DFT results

crystal  symmetry  system  method  remark  result
Fe2OF4  P21/c  transition: Néel  HSE06 fit to orders  -  mean-field Néel temperature by the fit to orders in HSE06 574 K; Curie-Weiss temperature by the fit to orders in HSE06 -668 K; magnon bandwidth by the fit to orders in HSE06 73 meV; magnon speed by the fit to orders in HSE06 12.5 km/s
FeNiHTeO6  #4  transition: Néel  HSE06 fit to orders  -  mean-field Néel temperature by the fit to orders in HSE06 277 K; Curie-Weiss temperature by the fit to orders in HSE06 -255 K; magnon bandwidth by the fit to orders in HSE06 30 meV; magnon speed by the fit to orders in HSE06 7.7 km/s
NiCuO2  #141  transition: Néel  HSE06 fit to orders  -  mean-field Néel temperature by the fit to orders in HSE06 394 K; Curie-Weiss temperature by the fit to orders in HSE06 -229 K; magnon bandwidth by the fit to orders in HSE06 246 meV; magnon speed by the fit to orders in HSE06 28.7 km/s
RuBiO4  #15  transition: Néel  HSE06 fit to orders  -  mean-field Néel temperature by the fit to orders in HSE06 406 K; Curie-Weiss temperature by the fit to orders in HSE06 -610 K; magnon bandwidth by the fit to orders in HSE06 71 meV; magnon speed by the fit to orders in HSE06 36.7 km/s
Cu2YO4  #15  transition: Néel  HSE06 fit to orders  from a doubtful fit  mean-field Néel temperature by the fit to orders in HSE06 15 K; Curie-Weiss temperature by the fit to orders in HSE06 2 K; magnon bandwidth by the fit to orders in HSE06 12 meV; magnon speed by the fit to orders in HSE06 3.1 km/s
V4MgO5  #87  transition: Néel  HSE06 fit to orders  -  mean-field Néel temperature by the fit to orders in HSE06 684 K; Curie-Weiss temperature by the fit to orders in HSE06 -1959 K
Ta2FeMnSr2Ba2O12  #115  transition: Néel  HSE06 fit to orders  -  mean-field Néel temperature by the fit to orders in HSE06 370 K; Curie-Weiss temperature by the fit to orders in HSE06 -61 K; magnon bandwidth by the fit to orders in HSE06 54 meV; magnon speed by the fit to orders in HSE06 8.4 km/s
Na6Co2O5  P42/mnm  transition: Néel  HSE06 fit to orders  -  mean-field Néel temperature by the fit to orders in HSE06 299 K; Curie-Weiss temperature by the fit to orders in HSE06 -300 K; magnon bandwidth by the fit to orders in HSE06 34 meV; magnon speed by the fit to orders in HSE06 13.2 km/s
Fe3Ni2Cs5O10  #122  transition: Néel  HSE06 fit to orders  -  mean-field Néel temperature by the fit to orders in HSE06 1303 K; Curie-Weiss temperature by the fit to orders in HSE06 -1312 K; magnon bandwidth by the fit to orders in HSE06 226 meV; magnon speed by the fit to orders in HSE06 40.2 km/s
MnLiAs  #129  transition: Néel  HSE06 fit to orders  -  mean-field Néel temperature by the fit to orders in HSE06 1446 K; Curie-Weiss temperature by the fit to orders in HSE06 -2363 K; magnon bandwidth by the fit to orders in HSE06 164 meV; magnon speed by the fit to orders in HSE06 44.7 km/s
Fe3NiO5F  #4  transition: Néel  HSE06 fit to orders  -  mean-field Néel temperature by the fit to orders in HSE06 898 K; Curie-Weiss temperature by the fit to orders in HSE06 -837 K; magnon bandwidth by the fit to orders in HSE06 104 meV; magnon speed by the fit to orders in HSE06 27.9 km/s
Rb2CuFeCl6  Fm-3m  transition: Néel  HSE06 fit to orders  -  mean-field Néel temperature by the fit to orders in HSE06 79 K; Curie-Weiss temperature by the fit to orders in HSE06 -238 K; magnon bandwidth by the fit to orders in HSE06 16 meV; magnon speed by the fit to orders in HSE06 12.2 km/s